Compound & Space group & System & Functional & Remark & Result \\
\hline
[Hg(NO$_3$)$_2$(H$_2$O)$_4$] dissolved in water & - & distorted octahedral, singlet, ligand bound by 2 O; ligand, in any protonation state: nitrate & ωB97M-V/SMD//B3LYP-D4 with no outer waters & - & highest occupied molecular orbital (HOMO) energy -10.256 eV; E$_{LUMO}$ (possibly a diffuse state) -0.225 eV; implicit solvation energy -189.7 kJ mol⁻¹; dipole magnitude 17.62 D \\
wurtzite GaN & - & defect pair of a beryllium interstitial defect and a cadmium-for-gallium substitution, charge +1, C1 but nearly Cs symmetry, local vibrational mode: the highest of 7, mainly a stretch of N-Be & DFT-r2SCAN & - & KE(defect Be)/KE(mode) 0.70; squared amplitude of the normalised mass-weighted eigenvector on one N atom at a distance of 1.60 Å from the defect Be 0.25; angle of the mode eigenvector to the crystallographic c axis at the defect's beryllium atom 89 degrees \\
CuAu-ordered GaAlAs2 & P-4m2 & Nb on Ga's site, an ordered alloy & DFT-r2SCAN & the spin is unsure & unpaired-electron count n$_{unp}$ at a net charge of +2 0.0; unpaired-electron count n$_{unp}$ at a net charge of +1 1; unpaired-electron count n$_{unp}$ at a net charge of 0 2; Nb local moment for q = +1 (PAW sphere) 0.73 μB; Nb local moment for q = 0 (PAW sphere) 1.35 μB \\
In in the fcc-Cu Σ9(111)/(-1-15)[1-10] asymmetric tilt GB & - & Cu substitutional site, 1.2 Å off the boundary plane, 1 solute/1.00 nm² & DFT-r2SCAN & this method missed its lab check & segregation energy relative to a substitutional site in bulk Cu (negative = favorable segregation) -0.41 eV \\
an O vacancy near the interface of amorphous SiO2 on β-Ga2O3(-201) & - & 0.9 Å into the β-Ga2O3 from interface 2, at a site bonded to 3 Ga, Fermi level at the VBM of β-Ga2O3, against O2 molecules & DFT-HSE06 & one site in one model; not checked against measurements & formation energy (q = +1) 2.22 eV; formation energy (q = 0) 4.13 eV \\
polar orthorhombic (Pca21) HfO2 with Y on 12.5% of the cation sites and compensating vacancies on 3.12% of the O sites, with the dopants filling adjacent cation planes in turn, normal to the polar phase's c axis & - & stress-free, Hf28Y4O62 cell, uniform polarization reversal with oxygen crossing the cation planes, through Pbcm & DFT-r2SCAN & the same calculation in r2SCAN+rVV10 missed its lab check; a more distorted form of the stress-free polar phase is lower; includes an atom's hop to another site; real films switch at far lower fields & forward intrinsic coercive field (maximum-slope estimate from the switching path) 21.6 MV/cm; E$_c$,int from the path's maximum slope, backward direction 22.3 MV/cm \\
O/H-Ge(110) (one H atop every surface Ge, 8.8 O per nm²) & - & removal of one surface atom as Ge(g), surface area of 1.36 nm² per cell & rev-vdW-DF2//r2SCAN+rVV10 & not checked against measurements; an upper bound & energy cost of removal at the easiest site found, with any ligands abstracted from the surface 5.11 eV \\
the aqueous oxidation of the Si-H bond of SiH(OH)2-H by H2O2 & - & 3 further explicit waters, etchant at 1 mol/L, a second alternative to the lowest path found, multistep oxidation & r2SCAN-D4/SMD//B3LYP-D4 & this method missed its lab check & overall free-energy barrier ΔG‡ (25 °C, largest climb from the reactants or any earlier minimum) 63.9 kJ mol⁻¹ \\
rearranged form of amorphous HfO2 with F, then modified (added HF: 3.3 per nm²) & - & recoil ejection of OH from the surface, OH launched as a whole along the outward normal, its O having 3 bonds to surface Hf and lying 3.07 Å below the outermost atom, 1.19 nm² surface cell, T = 0 K & DFT-r2SCAN & not checked against measurements; a learned potential made the glass & energy required to fully detach neutral OH without re-optimisation of either fragment 6.71 eV \\
gaseous Zr(NH2)2 & - & name: diamidozirconium & binary-encounter-Bethe (BEB) theory on G0W0 levels//ωB97X-D3(BJ) & not checked against measurements; a ground state's spin is unsure; spin-contaminated & electron collisional ionisation rate coefficient in a Maxwellian plasma with kT_e = 2 eV 2.7e-15 m³/s; electron collisional ionisation rate coefficient in a Maxwellian plasma with kT_e = 3 eV 1.1e-14 m³/s; electron collisional ionisation rate coefficient in a Maxwellian plasma with kT_e = 5 eV 3.8e-14 m³/s; electron collisional ionisation rate coefficient in a Maxwellian plasma with kT_e = 10 eV 1.3e-13 m³/s \\
RuCp2 adsorbed on Si(111), with one OH on each top Si atom & - & coverage 0.87 per nm², intact & r2SCAN+rVV10 & an idealized termination & shortest adsorbate-surface Ru(ads)···H(surf) contact (non-bonded) 2.60 Å; largest adsorption-induced change in Ru-C bond length 0.018 Å \\
O vacancy in amorphous In–Al–O with a cation ratio In:Al of 2:1 & - & averaged over sites & HSE06 + transition-state theory with r2SCAN prefactors & a learned potential made the glass; not checked against measurements; leaves out hops that are too fast for the theory, which lowers the mean & log10(rate/s⁻¹) at T = 400 °C, vacancy migration by the lowest-barrier single hop, charge +2 8.6 \\
SiH$_2$Cl$_2$(ads) → SiHCl$_2$(ads) + H(ads) on WSi$_2$(112) (tetragonal, Si termination, W precoverage 18.5 nm⁻²) & - & in-plane cell area 1.24 nm² & r2SCAN+rVV10//rev-vdW-DF2 & the same calculation in rev-vdW-DF2 missed its lab check on clean surfaces' barriers; the surface itself rearranges; an adsorbed state may be short-lived; it may split as it lands; the layer is metastable; only an estimate, as no saddle converged; a reactant or product has no intact minimum; further bonds break past the saddle & E$_a$ from the adsorbed reactant 0.01 eV \\
gaseous Y(NMe2)2(OH) & - & name: bis(dimethylamido)(hydroxo)yttrium & binary-encounter-Bethe (BEB) theory on G0W0 levels//ωB97X-D3(BJ) & not checked against measurements & maximum total electron-impact ionization cross section 25.2 Å²; E(σ$_{max}$) for electron-impact ionization 74 eV \\
pristine amorphous InGaZnO$_4$ & - & reaction ZrCl4 → ZrCl3* + Cl* (dissociative adsorption), in-plane supercell area of 1.16 nm² & rev-vdW-DF2//r2SCAN+rVV10 & r2SCAN+rVV10 missed its lab check on barriers; one patch of a glass that a learned potential made & E$_a$ (from the adsorbed state) 0.42 eV; energy of the activated complex with the isolated reactants taken as zero -2.81 eV; ΔE‡_rev 0.09 eV \\
Si dangling bond (backed by two O and one Si) with added S near the interface of SiO2 on Si0.75Ge0.25(110) strained to Si & - & z = 1.4 Å into amorphous SiO$_2$, with z = 0 at interface 1 & HISS & one site in one model; a metastable level in HSE06; a lower structure may be missing; the passivant also bonds to other atoms; the same calculation in HSE06 missed its lab check & E(+1/0) − E$_V$, with E$_V$ of Si$_{0.75}$Ge$_{0.25}$ 0.30 eV \\
bare W(110) surface & - & ordered monolayer of the sulfonic acid C18H38O3S (R-SO3H → RSO3* + ½ H2, R = octadecyl), 4.04 molecules/nm², 2 per cell & rev-vdW-DF2 & - & number of gauche dihedrals in the tail chains 0 per cell; avg. no. of bonds to substrate 3 per molecule; average adsorbate–substrate bond length d(O–W) 2.26 Å \\
dissociation of adsorbed CH$_3$CH(CH$_3$)OH into CH$_3$CH(CH$_2$)OH* and H* on Ru(0001) bearing 1.3 1,5-cyclooctadiene per nm² & - & 1.59 nm² cell, cod: 1,5-cyclooctadiene & harmonic transition-state theory on rev-vdW-DF2 & this method missed its lab check on clean surfaces' barriers; may be too fast, as any rise to the separated fragments isn't counted & log10(k$_1$/s⁻¹), forward step, T = 200 °C 5.7; log10(k$_1$/s⁻¹), forward step, T = 300 °C 6.8; log10(k$_1$/s⁻¹), forward step, T = 400 °C 7.6 \\
InAlP2 (P-4m2) with Te on 6.25% of the P sites (1.4×10²¹ cm⁻³) & - & ordered alloy, periodic array of neutral dopants, at the undoped r2SCAN lattice, no spin-orbit coupling & LAK on r2SCAN geometries & not checked against measurements & conduction band edge shift ΔE$_c$ on doping (lowest split level) -0.361 eV; unfolded spectral weight of the lowest component of the split conduction band minimum 40 %; change in energy on doping of the second-lowest level arising from the conduction band edge splitting 0.060 eV; spectral weight (split conduction band edge, 2nd-lowest level) 49 %; shift of the third-lowest component of the split CBM relative to the undoped CBM 0.221 eV; spectral weight of the third-lowest level into which the conduction band edge splits 9 % \\
hexagonal La$_2$O$_3$ & P-3m1 & defect pair of a hydrogen interstitial defect and a nitrogen-for-oxygen substitution, charge +1, spin 1/2, on the O site with 6 La at a mean 2.73 Å, about C1 symmetry, nucleus: H with 1 N at 1.03 Å and 3 La at 2.47 to 2.52 Å, part of the defect, 1.03 Å from the atom with the most spin & PBEsol on HSE06 geometries & this charge is never the stable one; another electronic state than HSE06's & ¹H isotropic hyperfine coupling constant -32.3 MHz; axial component b of the ¹H hyperfine tensor (with A∥ = a + 2b) 20.6 MHz; Voronoi atomic spin population ρ 0.047 electrons \\
decomposition of Ni(CH$_2$CHCH$_2$)$_2$* to Ni(CH$_2$CHCH$_2$)(CH$_2$CHCH)* + H* over Ni/Si-terminated NiSi(111) in the presence of coadsorbed CH$_3$ (5.2 nm⁻²) & - & in-plane cell area 1.16 nm² & r2SCAN+rVV10//rev-vdW-DF2 & the same calculation in rev-vdW-DF2 missed its lab check on clean surfaces' barriers; the surface itself rearranges; the layer rearranges into a higher form than its reference, and a lower one may exist & E$_a$ from the adsorbed reactant 1.28 eV; transition-state energy referenced to the vapor-phase reactant 0.73 eV \\
tetragonal W$_2$N & I4$_1$/amd & free-standing (001) slab, 0.39 nm thick,, 6 atomic layers thick, W surface and N subsurface layers on each side, 0.14 Å apart before relaxation & DFT-r2SCAN & - & g(E$_F$), electronic density of states per atom at the Fermi level 0.381 states/(eV atom) \\
amorphous Al$_2$O$_3$ surface with 7.2 fluorine atoms per square nanometer & - & etch step *AlF + *O + HF(g) + HF(g) → *AlF-F + *O-H + HF(g) (HF splitting its H-F bond over AlF and O, with a second HF as the proton's relay), at a site with one Al whose initial F bond is 1.78 Å and whose O bonds are 1.80, 1.88, 1.88 and 1.88 Å, lateral cell area 1.11 nm² & r2SCAN+rVV10 & not checked against measurements; a better way to the gas may need less; a higher saddle may lie on the way; a lower path may exist; one patch of a glass that a learned potential made; one site of one small amorphous model; the surface is metastable, as it has a lower form & max(E$_{later}$ − E$_{earlier}$) over all pairs of states on the reaction pathway, desorption included 1.12 eV \\
Al3Sc & Pm-3m & randomly placed In atoms on Al sites, 25.0 per 100 lattice sites, or 33% of the Al sites & DFT-PBEsol & - & shortest In–In distance 2.94 Å; closest In···Sc contact 2.90 Å; closest In···Al contact 2.88 Å; shortest Sc–Sc distance 4.04 Å; closest Sc···Al contact 2.85 Å; shortest Al–Al distance 2.77 Å \\
MoBr$_4$ adsorbed on Mo(110) already carrying 7.1 CH$_3$ adsorbates per square nanometre & - & in-plane cell area 1.12 nm² & r2SCAN+rVV10//rev-vdW-DF2 & the same calculation in rev-vdW-DF2 missed its lab check on clean surfaces; an adsorbed state may be short-lived; it may split as it lands & adsorption energy difference from the bare surface (positive if weaker) 4.87 eV \\
a-In–Ga–Zn–O with cation ratio In:Ga:Zn = 1:4:1 & - & O atom (bonded to 3 Ga; 3.78 Å from the defect) at an O vacancy holding one H (charge -1; as H on metal; the missing O was bonded to 1 In and 2 Ga; nearest metals Ga at 1.8 Å, Ga at 2.0 Å, In at 2.5 Å, Zn at 3.3 Å and Ga at 3.4 Å) & DFT-r2SCAN & not checked against measurements; a learned potential made the glass; it may ionize in a larger cell; metals trap two of the electrons, and in HSE06 such forms are almost never as stable as charge +1; without the cell's charged background, about 0.2 eV higher per unit of positive charge; with the core hole its sign may differ & initial-state O 1s core-level binding energy shift relative to the O average in the defect-free film -0.73 eV; initial-state contribution to the O 1s binding energy shift, referenced to the same atom with no defect present 0.02 eV \\
vacant Si site near the boundary between Si$_2$N$_2$O and a Si(001) substrate & - & depth 2.3 Å in Si (interface 1), site coordinated by 4 Si & DFT-r2SCAN & one site in one model; a nearby site is lower; a lower state of another sort isn't counted; includes a wider rearrangement of the stack; the same calculation in HSE06 missed its lab check & U_eff (q = 0) 0.86 eV \\
amorphous ternary oxide containing indium and zinc in a mole ratio of 1 to 1 & - & O atom (bonded to 3 In and 1 Zn; 2.58 Å from the defect) at an O vacancy with one H 2.2 Å away (charge -1; as H on metal; the missing O was bonded to 2 In and 1 Zn; the metals nearest to the vacant site are In at 1.6 Å, In at 1.8 Å, Zn at 2.3 Å, In at 3.2 Å and In at 3.3 Å) & HSE06 on r2SCAN geometries & such values missed their lab check; a learned potential made the glass; the structure isn't a minimum in HSE06; it may ionize in a larger cell; metals trap two of the electrons, and in HSE06 such forms are almost never as stable as charge +1 & ¹⁷O QCC (C_Q) -1.48 MHz \\
the gas-phase reaction CH2CHNCCH2 → CH2CNH + C2H2 & - & - & transition-state theory on CCSD(T)//PBE0-D3(BJ) with Lindemann falloff & the same calculation in ωB97M-V missed its lab check on main-group rates & base-10 logarithm of the reaction rate constant in s⁻¹ at 300 °C in N$_2$ at 100 Pa -18.0 \\
Ta substituting for Ni in amorphous Ni$_{50}$Zr$_{50}$ & - & averaged over sites & DFT-r2SCAN & not checked against measurements; a learned potential made the glass; only 2 sites gave a value & E$_f$ of the substitutional defect relative to bulk Ta and bulk Ni 1.91 eV \\
amorphous ternary oxide containing gallium and zinc in a mole ratio of 1 to 1 & - & Zn atom (bonded to 5 O at 2.01 to 2.25 Å), no defects, quench #7 & LAK on r2SCAN geometries & such values missed their lab check; a learned potential made the glass & ⁶⁷Zn C_Q 15.1 MHz \\
Ti2AlN & P63/mmc & interstitial F, under 1 bar each of HF and H2, if no compound forms & PBEsol on rescaled r2SCAN geometries & not checked against measurements & common logarithm of the equilibrium F-to-host atom ratio in solid solution at 100 °C -9.3; common logarithm of the equilibrium F-to-host atom ratio in solid solution at 400 °C -7.3; common logarithm of the equilibrium F-to-host atom ratio in solid solution at 800 °C -6.3 \\